First-principles data

Q: What does r2SCAN+rVV10 shifted to the HSE06 gap give for PrCaKCl6 in P-31c?
A: The refractive index at 589 nm (across c) is 1.68 and the refractive index at 589 nm (along c) is 1.65.

Task: estimate the r2SCAN shifted to the HSE06 gap result for PbCH5SBr3 in Pm.
Answer: refractive index at 589 nm (at 21° from c) 2.15, refractive index at 589 nm (at 16° from a) 2.28 and refractive index at 589 nm (along b) 2.29

Task: estimate the r2SCAN+rVV10 shifted to the HSE06 gap result for RhNaRb2Br6 in P-3m1.
Answer: refractive index at 589 nm (across c) 1.98 and refractive index at 589 nm (along c) 1.94

Q: What does r2SCAN shifted to the HSE06 gap give for atacamite Cu2O3H3Cl?
A: The refractive index at 589 nm (along a) is 1.85, the refractive index at 589 nm (along b) is 1.92 and the refractive index at 589 nm (along c) is 1.82.
As measured, it has a refractive index of 1.86 (atacamite, at 589 nm, single value) and a refractive index of 1.86 (atacamite, at 589 nm, single listed value).

Task: estimate the r2SCAN shifted to the HSE06 gap result for RbRh3S5 in C2/m.
Answer: refractive index at 589 nm (at 22° from a) 4.00, refractive index at 589 nm (at 12° from c) 4.40 and refractive index at 589 nm (along b) 4.92

Task: estimate the r2SCAN+rVV10 shifted to the HSE06 gap result for C8H16CuN4O2 in P-1.
Answer: refractive index at 589 nm (at 42° from c) 1.54, refractive index at 589 nm (at 48° from a) 1.60 and refractive index at 589 nm (at 21° from b) 1.80

Q: What does r2SCAN+U shifted to the HSE06 gap give for NiCu2YSr2O7 in Ima2?
A: The refractive index at 589 nm (along a) is 2.88, the refractive index at 589 nm (along b) is 2.89 and the refractive index at 589 nm (along c) is 2.88.

Task: estimate the r2SCAN+rVV10 shifted to the HSE06 gap result for Sr6AsN2I3 in C2/m.
Answer: refractive index at 589 nm (along a) 2.46, refractive index at 589 nm (along b) 2.46 and refractive index at 589 nm (perpendicular to the ab plane) 2.47

Task: estimate the r2SCAN shifted to the HSE06 gap result for Th9PaO20 in P-1.
Answer: refractive index at 589 nm (at 36° from a) 2.10, refractive index at 589 nm (at 50° from c) 2.10 and refractive index at 589 nm (at 48° from c) 2.15

Q: What does r2SCAN shifted to the HSE06 gap give for Rh2MgO4 in Pnma?
A: The refractive index at 589 nm (along a) is 2.79, the refractive index at 589 nm (along b) is 2.72 and the refractive index at 589 nm (along c) is 2.78.

Task: estimate the r2SCAN shifted to the HSE06 gap result for TiO5S in Pnma.
Answer: refractive index at 589 nm (along a) 1.85, refractive index at 589 nm (along b) 2.01 and refractive index at 589 nm (along c) 1.88

Task: estimate the r2SCAN shifted to the HSE06 gap result for ZnLi2SiSe4 in Pc.
Answer: refractive index at 589 nm (perpendicular to the ab plane) 2.34, refractive index at 589 nm (along b) 2.37 and refractive index at 589 nm (along a) 2.37

Task: estimate the r2SCAN shifted to the HSE06 gap result for Au2CsF7 in C2/c.
Answer: refractive index at 589 nm (nearly perpendicular to the ab plane) 1.53, refractive index at 589 nm (along b) 1.69 and refractive index at 589 nm (at 8° from a) 1.73

Q: What does r2SCAN+rVV10 shifted to the HSE06 gap give for ordered Rb0.5Li0.5BBr4 in R-3?
A: The refractive index at 589 nm (across c) is 1.87 and the refractive index at 589 nm (along c) is 1.86.

Task: estimate the r2SCAN+U shifted to the HSE06 gap result for mullite-type Mn2LaO5.
Answer: refractive index at 589 nm (along a) 2.23, refractive index at 589 nm (along b) 2.41 and refractive index at 589 nm (along c) 2.41

Task: estimate the r2SCAN+rVV10 shifted to the HSE06 gap result for NdTbBr5 in P21/m.
Answer: refractive index at 589 nm (at 14° from a) 1.83, refractive index at 589 nm (along b) 2.02 and refractive index at 589 nm (at 14° from c) 2.25